Computed values

According to DD-PBE0 on HSE06 geometries, a calcium–chlorine defect pair (Ca_{Al}–Cl_{O}) in sapphire (aluminum oxide) (net charge +2, spin quantum number 1, approx. C1 local symmetry) has a summed spin population Σρ(Al) of -0.04 electrons, a summed spin population Σρ(Ca) of 0.03 electrons, a summed spin population Σρ(Cl) of 0.01 electrons and a summed spin population Σρ(O) of 2.00 electrons.